DFT results

r2SCAN predicts that Au substituting for Nb in A15 Nb3Sn in Pm-3n (1 in 24) has a N(E) within ~0.4 eV of E<sub>F</sub> of 0.875 states/eV per atom. SevenNet-l3i5 (machine-learned potential) predicts that niobium at the manganese position in NaCl-type MnN (1 in 16) (remark: not the ground state) has a substitution energy of -0.79 eV. TM gives a (100)-oriented tetragonal AuPtTi surface in P4/nmm, no. 129 (10.1 Å film) (remark: doubtful: it includes the strain energy of another functional's geometry) a surface energy σ of 2.56 J/m^2. SOGGA predicts that Hf substituting for Ba in Ba2LaTaO6 in R-3 (1 in 8) has a substitution energy of 3.11 eV. PET-OMat-S+D3(BJ) (machine-learned potential) predicts that a sheet of 2H-SnS<sub>2</sub> in P-3m1, no. 164 (2 layers) has a cleavage energy E<sub>cl</sub> of 0.32 J/m^2. r2SCAN gives ScNiC2 in P4/nmm a lattice parameter a of 3.347 Å, a cell length c of 7.254 Å, a volumetric mass density of 5.217 g/cc, an average nearest-neighbor distance ⟨d<sub>NN</sub>⟩ of 1.750 Å and a minimum distance between any two atoms of 1.371 Å. vdW-DF-cx predicts that a (110)-oriented cubic InZnNiPd surface in F-43m, no. 216 (6.5 Å film) (remark: doubtful: it includes the strain energy of another functional's geometry) has a surface energy σ of 1.34 J/m^2. r2SCAN gives orthorhombic Ru<sub>6</sub>TiSi<sub>5</sub> in Cmmm, no. 65 a heat of formation of -0.75 eV/atom.